{"formula": "orthorhombic nickel arsenate", "case": "double counting: following, kelvin: 600", "xc": "r2SCAN+DMFT at 600 K", "proportion of states on the magnetic ions at the poorer edge of the DMFT band gap, defined as 0 if the gap is absent or set by a broad band [%]": 0.00}
{"formula": "wolframite-type nickel molybdate", "xc": "r2SCAN+U", "r2SCAN+U BTE phonon MFP at 50% thermal conductivity accumulation at 300 K [nm]": 23.8, "Γ_4ph/Γ_total of heat-carrying phonons at 300 K (r2SCAN+U, BTE) [%]": 4.3}